First-principles data

HSE predicts that FeCoRh2As4 (Cc) (remark: doubtful: it includes the strain energy of another functional's geometry) has an energy of mixing from CoRhAs2 and FeRhAs2 in the Pmn21 structure of -8.449 meV/atom.